With r²SCAN, we obtain for In₂TaAsO₈ (Cmmm, #65) a formation energy from the elements of -1.98 eV/atom.

With MS-B86bl, we obtain for Ti3WO8 (Immm) (remark: doubtful: it includes the strain energy of another functional's geometry) a formation energy from the elements of -2.59 eV/atom.

With PBEsol, we obtain for intermetallic VAg₃ (Pm-3m, #221) a formation energy from the elements of 0.36 eV/atom.

Calculations on CsCP (R3m) with TM yield a formation energy from the elements of 0.50 eV/atom.